Simulation summary

Compound	Space group	Theory	Atomic volume [A^3/atom]
KSbSeS	P1	r2SCAN+rVV10	29.8